Calculated properties

According to EAM (force field), MgPd2Cu in Fm-3m has a lowest ω_opt(Γ) (< 0 if imaginary) of 131.4 cm⁻¹. At the r2SCAN meta-GGA level, dicalcium stannide in Fm-3m (on the lattice of Ca2Ge) shows a nearest-neighbor distance averaged over all atoms of 3.106 Å and a ⟨d_NN⟩ (Sn site, 8-fold coordination) of 3.106 Å.